formula & symmetry & system & functional & remark & result \\
\hline
ZrPtGe$_2$ & P4/nmm & under 4 GPa pressure & r²SCAN & - & N(E) within ~0.2 eV of E$_F$ 0.446 states/eV per atom \\
Y$_3$Ni$_2$Ag$_3$ & P$\bar{6}$2m & (0001) biaxial strain, ε = +1% & MS1 & doubtful: the average over energy may be far from the value at the Fermi level itself, and can even change the other way & N(E) within ~0.2 eV of E$_F$ 0.712 states/eV per atom \\
NbMnPtAl & F-43m & - & r²SCAN & - & N(E) within ~0.2 eV of E$_F$ 1.009 states/eV per atom; average band velocity magnitude at E$_F$ 3.090 10⁵ m/s; spin polarisation of the electronic states near the Fermi level -40.73 %; maximum local spin moment 3.345 μ_B \\
Lu$_3$ScGe$_4$ & Cm & (010) biaxial strain, ε = -1% & HSE12 & doubtful: the average over energy may be far from the value at the Fermi level itself, and can even change the other way & N(E) within ~0.2 eV of E$_F$ 0.345 states/eV per atom \\
Ta$_2$NbN$_3$ & P$\bar{6}$ & (0001) biaxial strain, ε = +0.75% & LAK & - & N(E) within ~0.2 eV of E$_F$ 0.087 states/eV per atom \\
Ta5Cr2 & R-3m & +1.5% biaxial strain in the (0001) plane & WC & - & N(E) within ~0.2 eV of E$_F$ 1.056 states/eV per atom \\
Ba$_2$Au$_4$Zn$_3$Ga & P$\bar{4}$m2 & - & HSE06 & - & N(E) within ~0.2 eV of E$_F$ 0.322 states/eV per atom \\
Ta$_2$Re & I4/mmm & - & AM05 & - & N(E) within ~0.2 eV of E$_F$ 0.353 states/eV per atom; average band velocity magnitude at E$_F$ 7.487 10⁵ m/s \\